First-principles data

bixbyite diindium trioxide [Ia-3], complex of interstitial oxygen and interstitial oxygen, charge +1, spin 1/2, about C1 symmetry, nucleus: In with 6 O at 2.13 to 2.24 Å, 4.89 Å from the atom with the most spin by HSE -> CQ(¹¹⁵In) -82.3 MHz, EFG asymmetry (Vxx − Vyy)/Vzz 0.80, integrated spin magnetization in the atom's Voronoi volume 0.000 electrons